First-principles data

r²SCAN gives CoAg3C6N6 (space group P-31m) a volume per atom of 17.8 Å³/atom. LDA gives In3YSb2Se6 (space group Cm) a volume per atom of 26.5 Å³/atom. r2SCAN+D3(BJ)-ATM gives ScZn2 (space group Cmmm) a volume per atom of 16.8 Å³/atom. GGA-PBEsol gives BeGaAlTe4 (space group I-4) (-0.8% isotropic strain within the (001) plane) a volume per atom of 27.7 Å³/atom.